IrAsS (No. 29); DFT-r2SCAN (remark: signs depend on the cell's orientation); electronic term of the EO tensor element r33 0.10 pm/V; electronic term of the EO tensor element r23 0.13 pm/V; electronic term of the EO tensor element r42 0.13 pm/V; electronic term of the EO tensor element r13 0.00 pm/V; electronic term of the EO tensor element r51 0.00 pm/V
KAg2SbS4 (I-42m); DFT-r2SCAN (remark: signs depend on the cell's orientation); NLO coefficient d14 -23.6 pm/V
HfY₃N₄ (No. 65); PBEsol + SOC; superconducting critical temperature T_c at μ* = 0.10 0.28 K; superconducting critical temperature T_c at μ* = 0.16 0.00 K
HgNa₄P₂ (No. 166), for T = 300 K; r2SCAN+rVV10; a-axis lattice thermal conductivity 2.6 W/m-K; lattice thermal conductivity along the b axis 2.6 W/m-K; κ_L,c 2.2 W/m-K
hexagonal lanthanum oxysulfide, CB electrons; r2SCAN + SOC; thermopower at 900 K for a doping level of 1e+18 cm⁻³ -777 uV/K; thermopower at 900 K for a doping level of 1e+19 cm⁻³ -579 uV/K; thermopower at 900 K for a doping level of 1e+20 cm⁻³ -382 uV/K; thermopower at 900 K for a doping level of 1e+21 cm⁻³ -196 uV/K
Pd₅HfSi (No. 123); DFT-r2SCAN; phonon cutoff frequency 364 1/cm; average phonon wavenumber 169 1/cm; Debye characteristic temperature from the first moment of the phonon spectrum 325 K; maximum phonon gap 82 1/cm; zero-point energy (ZPE) 31.5 meV/atom; specific heat at constant volume at 298 K 0.222 J g⁻¹ K⁻¹
MgCdSi2As4 (I-4); DFT-r2SCAN; isotropic average of the electronic dielectric tensor 9.95
Al₂V₅C₃ (No. 166); DFT-r2SCAN; phonon cutoff frequency 745 1/cm; average phonon wavenumber 395 1/cm; Debye characteristic temperature from the first moment of the phonon spectrum 757 K; maximum phonon gap 214 1/cm; zero-point energy (ZPE) 73.4 meV/atom; specific heat at constant volume at 298 K 0.532 J g⁻¹ K⁻¹
potassium aurate (No. 47); DFT-r2SCAN; specific heat at constant volume at 298 K 0.305 J g⁻¹ K⁻¹
AlSO₅H (No. 15); DFT-r2SCAN; maximum polar LO phonon wavenumber 3755 1/cm
Tl₂SiS₃ (No. 2); r2SCAN+rVV10; percent a-axis strain at 1% volumetric strain 0.54; per cent change in b-axis length for a unit-cell volume change of 1 per cent 0.32; percent expansion of the c axis for 1% volume expansion 0.22
3R beta-CuSCN (R3m), electrons; r2SCAN + SOC; thermopower at 900 K for a doping level of 1e+18 cm⁻³ -831 uV/K; thermopower at 900 K for a doping level of 1e+19 cm⁻³ -633 uV/K; thermopower at 900 K for a doping level of 1e+20 cm⁻³ -434 uV/K; thermopower at 900 K for a doping level of 1e+21 cm⁻³ -237 uV/K